First-principles data

Within r²SCAN+U, Co2PaReO8 (space group Cmmm) is found to have an energy separation to the next valence band of the same spin of 0.03 eV.

Within r²SCAN+U, Na3Li3Fe2F12 fluoride garnet is found to have an energy separation to the next valence band of the same spin of 0.00 eV.

ZnMn2F6 (space group Pnnm) was studied in r²SCAN+U, where its energy separation to the next valence band of the same spin equals 0.00 eV.

Within DFT-r2SCAN, Ba2MnSe2F2 (space group P-4m2) is found to have an energy separation to the next valence band of the same spin of 0.00 eV.

orthorhombic LiTlPu2S4 (space group Cmcm, orthorhombic) was studied in DFT-r2SCAN, where its energy separation to the next valence band of the same spin equals 0.00 eV.

monoclinic Rb2CrSnF6 (space group C2/m, monoclinic) was studied in r²SCAN+U, where its energy separation to the next valence band of the same spin equals 1.15 eV.

rhombohedral KCoAsO4 (space group R-3, rhombohedral) was studied in r²SCAN+U, where its energy separation to the next valence band of the same spin equals 0.00 eV.

monoclinic YNi2PaO6 (space group P21/c, monoclinic) was studied in r²SCAN+U, where its energy separation to the next valence band of the same spin equals 0.00 eV.